Computed values

We ran HSE on Mn₂GeI₆ (space group P-31m) (remark: not the ground state) and found that its computed E_gap is 3.3 eV.
We ran r²SCAN on neutral gallium on the boron site (Ga_B) in Ga₂BN₃ (space group Imm2) (30 atoms per supercell, pure elements as reference) and found that its E_f is 0.9 eV.
We ran r²SCAN on Zr₃Fe₂Cu (space group P4/mmm) and found that its formation energy is 0.0 eV per atom.
We ran LDA on the AgIn (100) surface (space group P2₁/m) (9.7 Å slab) and found that its work function is 4.2 eV.
When a palladium-on-cobalt substitution (Pd_Co) (site 3 of 3) in Mn₃Co₄Pt (space group P-4m2) (1-in-16 replacement) is calculated with r²SCAN (remark: doubtful: two programs disagree under PBEsol), the substitution energy E_sub is -2.1 eV.
We ran PBE0@PBE on the Ca₂ZrSnS₆ (010) surface (space group P2₁/c) (3.5 Å slab) and found that its computed E_gap is 2.8 eV.
When a neutral vacancy on the iridium sublattice (V_Ir) in Ta₇Ir (space group Pm-3) (32-site supercell) is calculated with r²SCAN, the average outward movement of the atoms coordinating the defect site is 0.050 Å and the max. displacement of host atoms is 0.053 Å.
When a neutral vacancy on the bismuth sublattice (V_Bi) in Mg₄Bi₃ (space group I-43d) (supercell size: 28 atoms, chemical potential limit: Bi-rich) is calculated with HSE (remark: doubtful: it includes the strain energy of another functional's geometry), the E_f is 0.0 eV.